DFT results

crystal, symmetry, theory, magnetic moment [μB/atom]
orthorhombic NaSbO3 (sodium metaantimonate), Fddd, HSE06, 0.0
tetragonal K2CuBN2, I4/mmm, r2SCAN, 0.0